1. MgPb2I6 [C2/m, #12]: GLLB-SC calculated minimum direct energy gap 4.175 eV
2. wurtzite zinc monoxide, under biaxial strain of -1.5% in the (10-10) plane: AM05 calculated minimum direct energy gap 0.793 eV [experimental value: unstrained ZnO (adamantine, P63mc): band gap = 3.3 eV (300 K)]
3. SrCa2SSe2 [Immm, #71], under biaxial strain of -3.6% in the (001) plane: DD-RSH-CAM+SOC calculated minimum direct energy gap 3.921 eV
4. copper indium ditelluride [Pmn21, #31]: PBE0-1/3 calculated minimum direct energy gap 1.430 eV [experimental value: CuInTe2 (chalcopyrite, I-42d): band gap = 0.96 eV (300 K)]